{"compound": "amorphous InGaZnO4 of low density (5.24 g/cm³)", "system": "Zn atom (bonded to 4 O; 2.47 Å from the defect) at interstitial H (charge +1; as a hydroxyl; nearest metals Zn at 2.5 Å, Zn at 2.6 Å, Zn at 2.6 Å, In at 2.7 Å and In at 3.2 Å)", "method": "HSE06 on r2SCAN geometries", "remark": "such values missed their lab check; a learned potential made the glass; includes a lasting rearrangement of the glass", "quadrupole coupling C_Q of ⁶⁷Zn [MHz]": 18.7}